crystal & symmetry & case & method & remark & result \\
\hline
CaMgAgLa & F-43m, no. 216 & - & HSE & without LO-TO splitting & ω_max(Γ) 203 1/cm \\
NaBGeO4 & I-4 & - & GGA-PBEsol & - & ΔEf -2.10 eV per atom \\
GaAl3BP5 & R3m, no. 160 & (0001) in-plane biaxial strain of +1% & r²SCAN+rVV10 & - & calculated Eg 1.10 eV \\
Bi3SbTe6 & Cm, no. 8 & - & MACE-MPA-0+D3(BJ) (machine-learned potential) & - & ΔEf -0.22 eV per atom \\
Ti4SiN3 & R-3m & - & GGA-PBEsol & - & ΔEf -1.60 eV per atom \\
Fr2BaSrF6 & Fm-3m, no. 225 & (111) in-plane biaxial strain of +1% & PET-MAD-S 1.6 (machine-learned potential) & without LO-TO splitting & ω_max(Γ) 411 1/cm \\
Ba2MgS2Br2 & I4/mmm, no. 139 & (100) in-plane biaxial strain of +1% & r²SCANh & - & calculated Eg 3.49 eV \\
SiI4 (silicon tetraiodide) & I-42m, no. 121 & - & LDA & without LO-TO splitting & ω_max(Γ) 387 1/cm \\